{"compound": "wurtzite Al0.67Sc0.33N with Lu on 16.7% of the cation sites", "system": "stress-free, one quasi-random Al24Sc16Lu8N48 cell, lowest unconstrained path found for polarization reversal in 48 formula units", "method": "HSE06 on r2SCAN+rVV10 geometries", "calculated energy gap (at the transition state) [eV]": 2.81}
{"compound": "w-ZnO:Mg with Mg at 50% of cation sites", "system": "(0001)-oriented film at 0% biaxial strain, single Zn24Mg24O48 special quasirandom structure", "method": "DFT-LDA", "remark": "the same calculation in HSE06 missed its lab check", "calculated energy gap (counting any defect levels) [eV]": 1.98}